When the (101) surface plane of Th2Au (I4/mcm) is calculated with r2SCAN meta-GGA, the work function Φ is 3.20 eV. When interstitial H in CeNi4Cd (F-43m) is calculated with r2SCAN meta-GGA, the binding energy of an extra hydrogen atom to the host lattice is 0.06 eV, the relaxation volume of one H interstitial is 4.6 Å^3 and the total magnetic moment of the cell with one extra H atom relative to the pristine cell is -0.14 μ_B. We ran r2SCAN, of the electrons alone on RaZnOTe (Cmcm) and found that its n is 2.418 and its Δn is 0.236. When CsCaBi (P4/nmm) is calculated with HSE06 hybrid DFT, the calculated band gap is 1.65 eV. When GeS2 (orthorhombic, Fdd2) is measured, the density is 3.01 g/cm³. We ran r2SCAN+D4 on GeS2 (P42/nmc) and found that its theoretical density is 3.39 g/cc and its formation energy ΔE_cp relative to the most competing phases is 29 meV/atom. When KTh2ZrAs4 (R-3m) is calculated with r2SCAN meta-GGA, the atomic volume is 27.6 Å^3/atom. We ran DFT (PBE) on the (01-12) surface of SrNb2CN2 (P-3m1) and found that its work function Φ is 2.33 eV. When the (101) surface of Hf2Ir (I4/mcm) is calculated with r2SCAN meta-GGA, the surface energy σ is 2.04 J m⁻². We ran VASP (PBEsol with hybrid band edges) on ZnTe, doped with 10^17.5 cm⁻³ As, grown at 320 °C with anion share 0 and found that its base-10 logarithm of the hole concentration per cm³ is 17.41, its acceptor depth is 0.0495 eV, its base-10 logarithm of the equilibrium solubility in cm⁻³ is 17.17 and its supersaturation of the dopant is 0.0742 eV. We ran r2SCAN meta-GGA on perovskite LaErO3 (remark: 4f moments left out) and found that its magnetic moment is 0.00 μB/atom. We ran r2SCAN meta-GGA on the H interstitial (H_i) in ScNiGa5 (P4/mmm) and found that its binding energy of an extra hydrogen atom to the host lattice is -0.82 eV, its relaxation volume of one H interstitial is 3.9 Å^3 and its total magnetic moment of the cell with one extra H atom relative to the pristine cell is 0.00 μ_B. We ran RPBE on the (001) surface plane of Pd5GeTe2 (I4/mmm) and found that its E_ad of O using RPBE is 2.37 eV, its E_ads of OOH (RPBE) is 4.39 eV and its RPBE-calculated ΔE_ads(O) − ΔE_ads(OOH) is -2.02 eV. When Cs3As2Cl9 (R3m) is calculated with r2SCAN+rVV10, the atomic volume is 29.4 Å^3/atom. We ran DFT (PBE) on HO–Si–Si–H dimers and found that its combined strain and steric hindrance energy is 0.03 eV per dimer and its electron removal energy is 4.42 eV. When MoSe2–MoTe2 alloy (50% MoTe2) doped with Nb to 10^15.3 cm⁻³, grown at 675 °C, anion share 0.6 and a hydrogen partial pressure of 10^−0.5 bar, with a post-growth anneal at 650 °C is calculated with VASP (PBEsol with hybrid band edges) (remark: in holes, at the solubility limit), the log10 of the maximum achievable doping in cm⁻³ is 20.90. When Th2Pt2In (P4/mbm) is calculated with DFT (PBE), the theoretical density is 13.22 g/cc, the formation energy ΔE_cp relative to the most competing phases is -40 meV/atom, the cohesion energy is 6.29 eV per atom and the electronic density of states at the Fermi level N(E_F) is 0.69 per eV per atom. We ran DFT (PBE) on the (20-21) surface plane of AlB2-type YB2 (P6/mmm) and found that its work function Φ is 3.21 eV. When InOCl (Pmmn) is calculated with r2SCAN+rVV10, the formation energy from the elements is -1.72 eV per atom. When ordered CrTe0.5Se0.5 (P4/mmm) is calculated with r2SCAN meta-GGA, the atomic volume is 21.4 Å^3/atom. We ran r2SCAN+D4 on the (001) surface plane of BiZnO2Cl (P21/m) and found that its surface energy σ is 0.13 J m⁻². When SmNi2Sn2 (P4/nmm) is calculated with r2SCAN meta-GGA (remark: 4f moments left out), the magnetic moment is 0.00 μB/atom. We ran HSE06 hybrid DFT on HfNH (R-3m) and found that its calculated band gap is 2.21 eV. When BiHgO2Cl (C2/c) is calculated with r2SCAN+rVV10, the magnetic moment is 0.00 μB/atom. When ErOs3B2 (P6/mmm) (compare: mixture) is calculated with PBEsol against the same mixture, the PBEsol energy relative to the mixture of competing phases is 19 meV/atom.